DFT results

Within PET-OMat-S (machine-learned potential), the (1 1 0) surface plane of orthorhombic Ni₃Cs₂Se₄ (space group Fmmm, No. 69) (thickness t = 8.1 Å) is found to have a surface energy of 0.57 J/m2. Within DFT-PBEsol, the (0 0 1) surface plane of high-temperature clinoenstatite (magnesium metasilicate) (thickness t = 7.4 Å) is found to have a surface energy of 1.28 J/m2. The (1 0 0) surface plane of orthorhombic zinc germanium nitride (space group Pna2₁, No. 33) (thickness t = 13.6 Å) was studied in DFT-PBEsol, where its surface energy equals 1.76 J/m2. Within DFT-PBEsol, the (1 0 0) surface plane of orthorhombic Hg₂Rb (space group Imma, No. 74) (thickness t = 10.6 Å) is found to have a surface energy of 0.28 J/m2. Within DFT-PBE, the (11-20) surface plane of rhombohedral Nb₄C₃ (space group R3m, No. 160) (thickness t = 7.8 Å) (remark: doubtful: it includes the strain energy of another functional's geometry) is found to have a surface energy of 3.10 J/m2. The (11-20) surface plane of rhombohedral ordered Mg₀.₂₅Cd₀.₇₅S₀.₅Te₀.₅ (space group R3m, No. 160) (thickness t = 8.7 Å) was studied in DFT-PBE (remark: doubtful: it includes the strain energy of another functional's geometry), where its surface energy equals 0.24 J/m2. The (110) surface of ScAlN2 (space group P4/mmm) (8.6 Å film) was studied in SevenNet-l3i5 (machine-learned potential), where its surface energy equals 0.81 J/m2. Within PW91, the (0 0 1) surface plane of cubic tin disulfide (space group Fd-3m, No. 227) (thickness t = 5.3 Å) (remark: doubtful: it includes the strain energy of another functional's geometry) is found to have a surface energy of 0.28 J/m2. Within DFT-PBEsol, the (11-20) surface plane of trigonal PdTeSe (space group P3m1, No. 156) (thickness t = 3.9 Å) is found to have a surface energy of 0.57 J/m2. When Co (Fm-3m) is measured, the mean surface energy is 2.282 J/m² (high temperature, near melting point). The (0 0 1) surface plane of beta-cobalt (thickness t = 8.7 Å) was studied in revPBE (remark: doubtful: it includes the strain energy of another functional's geometry), where its surface energy equals 2.30 J/m2. Within MACE-MPA-0 (machine-learned potential), the (110) surface of LiPd2Sb (space group Fm-3m) (9.0 Å film) is found to have a surface energy of 0.67 J/m2. Within rVV10, the (0 1 0) surface plane of orthorhombic GeSiC (space group Imm2, No. 44) (thickness t = 6.8 Å) (remark: doubtful: it includes the strain energy of another functional's geometry) is found to have a surface energy of 1.57 J/m2. Within DFT-PBEsol, the (1 0 0) surface plane of tetragonal CoFeB₂ (space group I-4m2, No. 119) (thickness t = 7.3 Å) is found to have a surface energy of 3.58 J/m2. Within DFT-PBEsol, the (010) surface of Ga3P2As (space group Imm2) (17.5 Å film) is found to have a surface energy of 0.88 J/m2. The (11-20) surface plane of hexagonal tantalum diboride (thickness t = 7.7 Å) was studied in DFT-PBEsol, where its surface energy equals 2.64 J/m2. Within DFT-r2SCAN, the (10-10) surface plane of β-diplatinum silicide (thickness t = 16.9 Å) is found to have a surface energy of 1.60 J/m2. Measurements on Ni (Fm-3m) find a mean surface energy of 2.28 J/m² (solid-vapor surface). The (0 0 1) surface plane of γ-nickel (thickness t = 3.5 Å) was studied in PW91 (remark: doubtful: it includes the strain energy of another functional's geometry), where its surface energy equals 2.17 J/m2. The (1 1 0) surface plane of modified-fluorite ruthenium dioxide (thickness t = 3.4 Å) was studied in AM05 (remark: doubtful: it includes the strain energy of another functional's geometry), where its surface energy equals 1.63 J/m2. Within DFT (LDA), the (0001) surface plane of hexagonal germanium dioxide (thickness t = 5.6 Å) is found to have a surface energy of 1.98 J/m2. The (1 0 0) surface plane of tetragonal Ir₂CeP₂ (space group P4/nmm, No. 129) (thickness t = 8.2 Å) was studied in DFT-PBEsol, where its surface energy equals 1.52 J/m2. Within MACE-MPA-0 (machine-learned potential), the (1 1 0) surface plane of CsCl-type cobalt aluminide (thickness t = 12.0 Å) is found to have a surface energy of 2.10 J/m2. The (0 1 0) surface plane of orthorhombic Ti₂N₂O (space group Cmc2₁, No. 36) (thickness t = 12.0 Å) was studied in DFT-PBEsol, where its surface energy equals 1.42 J/m2. Within MACE-MPA-0 (machine-learned potential), the (1 1 0) surface plane of orthorhombic molybdenum tetraboride (space group Immm, No. 71) (thickness t = 7.6 Å) is found to have a surface energy of 2.17 J/m2. The (1 0 1) surface plane of tetragonal NiRuSi₄ (space group P4/mmm, No. 123) (thickness t = 12.8 Å) was studied in PET-OMat-S (machine-learned potential), where its surface energy equals 1.03 J/m2. Within DFT (LDA), the (111) surface of purple plague (Al2Au) (space group Fm-3m) (6.9 Å film) (remark: doubtful: it includes the strain energy of another functional's geometry) is found to have a surface energy of 1.24 J/m2. The (0 0 1) surface plane of orthorhombic PbMg (space group Pmma, No. 51) (thickness t = 16.0 Å) was studied in EAM (force field), where its surface energy equals 0.48 J/m2. When Pb (Fm-3m) is measured, the mean surface energy is 0.62 J/m² (high temperature, printed temperature unit doubtful). The (0001) surface plane of hcp lead (space group P6₃/mmc, No. 194) (thickness t = 14.6 Å) was studied in DFT-PBE (remark: doubtful: it includes the strain energy of another functional's geometry), where its surface energy equals 0.37 J/m2. Within vdW-DF-C09, the (0 1 0) surface plane of orthorhombic ordered TiSi₀.₅Ge₀.₅ (space group Cmmm, No. 65) (thickness t = 4.3 Å) (remark: doubtful: it includes the strain energy of another functional's geometry) is found to have a surface energy of 1.36 J/m2. The (10-10) surface plane of hexagonal dihafnium sulfide (space group P6₃/mmc, No. 194) (thickness t = 11.7 Å) was studied in revPBE (remark: doubtful: it includes the strain energy of another functional's geometry), where its surface energy equals 2.00 J/m2. Within MEAM (force field), the (1 1 0) surface plane of L10 iron platinum (space group P4/mmm, No. 123) (thickness t = 3.8 Å) is found to have a surface energy of 2.73 J/m2. Within DFT-PBEsol, the (1 1 0) surface plane of thortveitite-type magnesium pyroarsenate (thickness t = 10.2 Å) is found to have a surface energy of 0.57 J/m2. The (0001) surface of trigonal Te (space group P3121) (11.9 Å film) was studied in DFT-PBE (remark: doubtful: it includes the strain energy of another functional's geometry), where its surface energy equals 0.20 J/m2.